DFT results

formula & symmetry & case & theory & remark & result & experimental value \\
\hline
MnCoN2 & I-42d & - & PET-OMat-S (machine-learned potential) & - & lowest optical phonon at the zone centre (negative if imaginary) 39.28 cm⁻¹ & - \\
C$_{16}$H$_{6}$S$_{6}$ & C2/c & - & rVV10 & - & calculated smallest direct gap 1.629 eV & - \\
K2ZrTiO6 & Cm & -0.8% uniaxial strain along [100] & r²SCAN+rVV10 & - & mean electron mass 1.66 electron masses & - \\
SbGaCl$_{6}$ & R$\bar{3}$ & - & r2SCAN & - & energy of formation -1.04 eV per atom & - \\
4H-SiC & P63mc & +3% shear strain between [1-100] and [11-20] & TASK & - & calculated smallest direct gap 4.016 eV & unstrained SiC (3C, F-43m): smallest direct gap = 6.0 eV (298 K) \\
CdGa$_{4}$Bi$_{4}$Se & R3m & - & PET-OMAD-S (machine-learned potential) & without LO-TO splitting & top optical phonon 221 cm⁻¹ & - \\
Sc$_{7}$BiO$_{4}$Se$_{8}$ & I4mm & using the Sc$_{7}$BiO$_{4}$S$_{8}$ cell parameters & r2SCAN & doubtful: the average over energy may be far from the value at the Fermi level itself, and can even change the other way & density of states within about 0.4 eV of the Fermi level 0.175 states/eV per atom & - \\
RbGdSeS & P2/m & using the CsGdSeS cell parameters & r2SCAN & - & shear modulus (Hill average) 20.67 GPa; Young's modulus (Hill average) 50.33 GPa; largest spin moment on one atom 7.013 μB; Poisson's ratio (Hill average) 0.217; longitudinal speed of sound in a polycrystal 3.513 km/s; transverse speed of sound in a polycrystal 2.111 km/s & - \\